DFT results

According to r²SCAN+rVV10, Y3ThBi4 [Cmmm, #65] (remark: 100% if the elements aren't told apart) has a proportion of the equilibrium particle surface occupied by the dominant facet type of 67 %.

According to DFT-r2SCAN, the (110) W31In surface [Fm-3m, #225] has a surface energy of 3.4 J m-2.

At the r²SCAN+rVV10 level, LaZnPO [P4/nmm, #129] shows a volume of 18 A^3/atom.

At the DFT-r2SCAN level, a neutral O vacancy in LiCa3SbO6 [R-3c] (O-rich) shows a formation enthalpy of 4.6 eV.

At the DFT-r2SCAN level, the (331) Hf2ReCu surface [Fm-3m, #225] shows an E_vac − EF of 4.0 eV.

At the DFT-HSE06 level, MgCd2ZnS4 [I-42m] shows a calculated minimum direct energy gap of 2.91 eV.

According to r²SCAN+rVV10, the (121) CsSH surface [I4/m, #87] has a surface energy of 0.3 J m-2.

According to RPBE, the (111) surface of Cu5S4 [I-42m] has a surface energy of 0.3 J m-2.

At the DFT-r2SCAN level, the (310) surface of TaW4 [I4/m] shows an E_vac − EF of 4.8 eV.

At the DFT-r2SCAN level, RuGa2 [Fddd, #70] shows a ρ_calc of 9.51 g/cc, an energy above the convex hull of competing phases of -66 meV per atom and a crystal binding energy relative to isolated atoms of 4.43 eV per atom.

According to DFT-r2SCAN, a fluorine interstitial in BaSrO2 [R-3m, #166] has a ΔV_rel(F_i) of 16.0 Å³ and a net cell magnetic moment change ΔM for one added F atom of 1 Bohr magnetons.

At the DFT-r2SCAN level, ScMnPt2 [P4/mmm] shows a largest atom-resolved magnetic moment of 4.01 Bohr magnetons, a spontaneous magnetization of 0.00 T, a magnitude of the spin polarization at the Fermi level of 0.00 % and an energetic preference for ferromagnetism over the lowest-lying alternative ordering of -91 meV per magnetic atom.